{"compound": "charge-compensated Ag-doped tetragonal ZrO2 (P42/nmc) with Ag on 6.25% of cation sites and vacancies on 4.69% of O sites", "system": "zero stress, one Zr30Ag2O61 special quasirandom structure (SQS)", "method": "r2SCAN+rVV10", "average Born effective charge of Ag [e]": 1.30, "average Born effective charge of Zr [e]": 5.40, "average Born effective charge of O [e]": -2.70}